{"formula": "unsupported ultrathin film of rutile-phase TiO2 (P42/mnm) consisting of 6 cation planes parallel to (110)", "case": "2 × 1 lateral supercell, no passivation, Y_Ti ×2 and V_O ×1 per 38 Å² cell, dopants in the outermost cation plane", "xc": "one-shot HSE06 on r²SCAN+rVV10 orbitals and geometries", "remark": "the same calculation in r2SCAN+rVV10 missed its lab check; includes a lasting rearrangement of the host", "E_seg(Y) relative to the slab's central layers (negative means segregation is preferred) [eV per Y]": -0.396}
{"formula": "a free-standing (100) film of 6 cation layers cut from polar orthorhombic (Pca21) Hf0.5Zr0.5O2", "case": "polar axis c, Hf and Zr in alternate planes, 1×2 cell, bare, doped with 1 Y for Hf and 1 interstitial H per 51 Å² cell, dopants in the second cation layer at the face with the lower vacuum level before doping", "xc": "r²SCAN+rVV10", "remark": "this method missed its lab check; includes a move of the H to the surface; the doped film is only metastable with the dopants in the middle", "E_seg(Y) relative to the slab's central layers (negative means segregation is preferred) [eV per Y]": -1.134}
{"formula": "a free-standing (-111) film of 6 cation layers cut from monoclinic (P21/c) ZrO2", "case": "with 2 H2O taken up on each face, doped with 2 Y for Zr and 1 O vacancy per 44 Å² cell, dopants in the outermost cation layer", "xc": "LDA on r²SCAN+rVV10 geometries", "remark": "the same calculation in r2SCAN+rVV10 missed its lab check", "E_seg(Y) relative to the slab's central layers (negative means segregation is preferred) [eV per Y]": -0.829}